formula, space group, case, method, result
Al3Sc, Pm-3m, "F migration by the interstitial mechanism, at the highest saddle for diffusion in three dimensions, F next to 3 Al and 2 Sc", r²SCAN, vibrational energy ħω of F in the fixed host (lower of two modes across the path) 37 meV; vibrational energy ħω of F in the fixed host (higher of two modes across the path) 50 meV
OsAl, Pm-3m, "interstitial F, most stable site, F next to 2 Al and 2 Os", r²SCAN, vibrational energy ħω of F in the fixed host (lowest of three modes) 32 meV; vibrational energy ħω of F in the fixed host (middle of three modes) 34 meV; vibrational energy ħω of F in the fixed host (highest of three modes) 61 meV
AlN2Ti, "I4_1/amd, tetragonal", "V_Al–F complex, F next to 1 Al and 2 Ti and 4 N, one Ti atom moved from its own site to a site of Al", r²SCAN, vibrational energy ħω of F in the fixed host (lowest of three modes) 35 meV; vibrational energy ħω of F in the fixed host (middle of three modes) 60 meV; vibrational energy ħω of F in the fixed host (highest of three modes) 63 meV
TaC, Fm-3m, "interstitial F, most stable site, F takes a site of C and pushes that atom out, F next to 6 Ta and 4 C, host C displaced off the lattice sites", r²SCAN, vibrational energy ħω of F in the fixed host (lowest of three modes) 33 meV; vibrational energy ħω of F in the fixed host (middle of three modes) 37 meV; vibrational energy ħω of F in the fixed host (highest of three modes) 45 meV
dinickel silicide, "Pnma, orthorhombic", "F interstitial defect, lowest-energy site, F coordinated by 1 Si and 3 Ni", r²SCAN, vibrational energy ħω of F in the fixed host (lowest of three modes) 30 meV; vibrational energy ħω of F in the fixed host (middle of three modes) 39 meV; vibrational energy ħω of F in the fixed host (highest of three modes) 51 meV
hafnium mononitride, "Fm-3m, cubic", "F interstitial defect, lowest-energy site, F coordinated by 4 Hf and 4 N", r²SCAN, vibrational energy ħω of F in the fixed host (lowest of three modes) 71 meV; vibrational energy ħω of F in the fixed host (middle of three modes) 71 meV; vibrational energy ħω of F in the fixed host (highest of three modes) 71 meV
PtAl2, Fm-3m, "interstitial F, most stable site, F next to 2 Al and 1 Pt", r²SCAN, vibrational energy ħω of F in the fixed host (lowest of three modes) 9 meV; vibrational energy ħω of F in the fixed host (middle of three modes) 48 meV; vibrational energy ħω of F in the fixed host (highest of three modes) 56 meV
TaN, P-62m, "F migration by the interstitial mechanism, on the way F takes a site of N and pushes that atom out, at the highest saddle for diffusion in three dimensions, F next to 4 Ta and 4 N, host N displaced off the lattice sites", r²SCAN, vibrational energy ħω of F in the fixed host (lower of two modes across the path) 52 meV; vibrational energy ħω of F in the fixed host (higher of two modes across the path) 72 meV